compound	symmetry	method	result
AgAs3O8	C2/m	r2SCAN	average partial charge on silver by Bader partitioning 0.78 e; average partial charge on arsenic by Bader partitioning 2.88 e; average partial charge on oxygen by Bader partitioning -1.18 e
divanadium trioxide	Iba2, No. 45	r2SCAN+U	average partial charge on vanadium by Bader partitioning 1.95 e; average partial charge on oxygen by Bader partitioning -1.30 e
Ti-V-Rh compound Ti₅VRh₄	P4/mmm, No. 123	r2SCAN	average partial charge on titanium by Bader partitioning 1.29 e; average partial charge on vanadium by Bader partitioning -0.44 e; average partial charge on rhodium by Bader partitioning -1.50 e
Ca-La-Mg compound Ca₂La₃Mg₂	Cmmm, No. 65	r2SCAN	average partial charge on calcium by Bader partitioning 0.89 e; average partial charge on lanthanum by Bader partitioning 0.19 e; average partial charge on magnesium by Bader partitioning -1.18 e
Pd-Pt-Au-Sn compound PdPtAuSn	I-4m2, No. 119	r2SCAN	average partial charge on palladium by Bader partitioning -0.16 e; average partial charge on platinum by Bader partitioning -0.55 e; average partial charge on gold by Bader partitioning -0.28 e; average partial charge on tin by Bader partitioning 0.99 e
La-Ni-Zn compound La₃Ni₂Zn₂	C2/m, No. 12	r2SCAN	average partial charge on lanthanum by Bader partitioning 1.20 e; average partial charge on nickel by Bader partitioning -0.92 e; average partial charge on zinc by Bader partitioning -0.88 e
Ga-Sn compound Ga₃Sn	I4/mmm, No. 139	r2SCAN	average partial charge on gallium by Bader partitioning -0.01 e; average partial charge on tin by Bader partitioning 0.04 e
La-Zn-In compound LaZnIn	P6₃/mmc, No. 194	r2SCAN	average partial charge on lanthanum by Bader partitioning 1.40 e; average partial charge on zinc by Bader partitioning -0.48 e; average partial charge on indium by Bader partitioning -0.91 e